When Ta_4/c-TaN(100) (clean surface, distorted cubic substrate) (lowest heaped or upright form) is calculated with GGA-PBEsol (remark: a soft, vacancy-free slab, unlike the real crystal), the d_min(Ta-Ta) in the cluster is 2.58 Å, the shortest distance to a surface N atom is 2.04 Å, the Bader net charge on the supported cluster (positive = electron-deficient) is 0.97 e, the Hirshfeld-partitioned net spin moment on the supported cluster is 2.0 μ_B and the E_adh (vs. isolated cluster at its as-adsorbed geometry, positive if bound) is 8.39 eV.
When Ta ad-cluster of 3 atoms on Cu(100) (lowest flat-lying form) is calculated with r²SCAN+rVV10, the d_min(Ta-Ta) in the cluster is 2.51 Å, the shortest distance to a surface Cu atom is 2.49 Å, the Bader net charge on the supported cluster (positive = electron-deficient) is 1.25 e, the Hirshfeld-partitioned net spin moment on the supported cluster is 0.4 μ_B and the E_adh (vs. isolated cluster at its as-adsorbed geometry, positive if bound) is 9.41 eV.
We ran r²SCAN+rVV10 on a 3-atom Ta cluster on α-cristobalite SiO2(101) with 4.9 single silanols per nm² (lowest heaped or upright form) (remark: the heaped form may be barely stable, or a saddle) and found that its d_min(Ta-Ta) in the cluster is 2.43 Å, its shortest distance to a surface O atom is 2.13 Å, its Bader net charge on the supported cluster (positive = electron-deficient) is 0.85 e, its Hirshfeld-partitioned net spin moment on the supported cluster is 1.0 μ_B and its E_adh (vs. isolated cluster at its as-adsorbed geometry, positive if bound) is 2.07 eV.
When a 3-atom Ta cluster on Ru(0001), with a full layer of H in fcc hollows (lowest form found, including any reaction with the surface) is calculated with r²SCAN+rVV10 (remark: it reacts with the surface, and a lower structure may well be missing), the d_min(Ta-Ta) in the cluster is 2.72 Å, the shortest distance to a surface H atom is 1.94 Å, the Bader net charge on the supported cluster (positive = electron-deficient) is 3.96 e, the Hirshfeld-partitioned net spin moment on the supported cluster is 0.0 μ_B and the E_adh (vs. isolated cluster at its as-adsorbed geometry, positive if bound) is 15.67 eV.
We ran r²SCAN+rVV10 on the clean α-Al2O3(0001) surface with an adsorbed Ta_3 cluster (lowest flat-lying form) and found that its d_min(Ta-Ta) in the cluster is 2.41 Å, its shortest distance to a surface O atom is 2.05 Å, its Hirshfeld-partitioned net spin moment on the supported cluster is 0.9 μ_B and its E_adh (vs. isolated cluster at its as-adsorbed geometry, positive if bound) is 7.56 eV.
We ran r²SCAN+rVV10 on cluster of 5 Ta atoms on freestanding single-layer MoS2 with one S vacancy per 16 top-layer S sites (lowest flat-lying form) (remark: the flat form isn't level) and found that its d_min(Ta-Ta) in the cluster is 2.52 Å, its shortest distance to a surface S atom is 2.29 Å, its Bader net charge on the supported cluster (positive = electron-deficient) is 3.25 e, its Hirshfeld-partitioned net spin moment on the supported cluster is 2.1 μ_B and its E_adh (vs. isolated cluster at its as-adsorbed geometry, positive if bound) is 11.77 eV.
We ran GGA-PBEsol on Ta_5 on clean tetragonal W2N(001) (β-Mo2N structure) (lowest heaped or upright form) (remark: the surface is metastable, as it has a lower form) and found that its d_min(Ta-Ta) in the cluster is 2.54 Å, its shortest distance to a surface N atom is 2.03 Å, its Bader net charge on the supported cluster (positive = electron-deficient) is 1.65 e, its Hirshfeld-partitioned net spin moment on the supported cluster is 0.0 μ_B and its E_adh (vs. isolated cluster at its as-adsorbed geometry, positive if bound) is 19.94 eV.
When Ta_5 on TiN(111) whose next N layer is fully replaced by O (lowest heaped or upright form) is calculated with r²SCAN+rVV10 (remark: an idealized termination), the d_min(Ta-Ta) in the cluster is 2.55 Å, the shortest distance to a surface O atom is 2.00 Å, the Bader net charge on the supported cluster (positive = electron-deficient) is 3.30 e, the Hirshfeld-partitioned net spin moment on the supported cluster is 1.1 μ_B and the E_adh (vs. isolated cluster at its as-adsorbed geometry, positive if bound) is 9.97 eV.
We ran GGA-PBEsol on a 4-atom Ta cluster on Ti(0001) (lowest flat-lying form) (remark: the program warned about an electronic state; the slab's magnetism may be an artefact) and found that its d_min(Ta-Ta) in the cluster is 2.61 Å, its shortest distance to a surface Ti atom is 2.43 Å, its Hirshfeld-partitioned net spin moment on the supported cluster is 0.0 μ_B and its E_adh (vs. isolated cluster at its as-adsorbed geometry, positive if bound) is 15.17 eV.
We ran r²SCAN+rVV10 on Ta ad-cluster of 3 atoms on Al(111) (lowest flat-lying form) and found that its d_min(Ta-Ta) in the cluster is 2.56 Å, its shortest distance to a surface Al atom is 2.64 Å, its Hirshfeld-partitioned net spin moment on the supported cluster is 0.0 μ_B and its E_adh (vs. isolated cluster at its as-adsorbed geometry, positive if bound) is 9.36 eV.
When tantalum cluster (n = 6) on a bare monoclinic-phase HfO2(-111) substrate (lowest flat-lying form) is calculated with r²SCAN+rVV10 (remark: the program warned about an electronic state; the flat form isn't level), the d_min(Ta-Ta) in the cluster is 2.48 Å, the shortest distance to a surface O atom is 2.01 Å, the Bader net charge on the supported cluster (positive = electron-deficient) is 1.62 e, the Hirshfeld-partitioned net spin moment on the supported cluster is 2.0 μ_B and the E_adh (vs. isolated cluster at its as-adsorbed geometry, positive if bound) is 12.98 eV.
When Ta ad-cluster of 4 atoms on Mo(110) (lowest flat-lying form) is calculated with r²SCAN+rVV10, the d_min(Ta-Ta) in the cluster is 2.74 Å, the shortest distance to a surface Mo atom is 2.53 Å, the Bader net charge on the supported cluster (positive = electron-deficient) is 0.61 e, the Hirshfeld-partitioned net spin moment on the supported cluster is 0.0 μ_B and the E_adh (vs. isolated cluster at its as-adsorbed geometry, positive if bound) is 18.91 eV.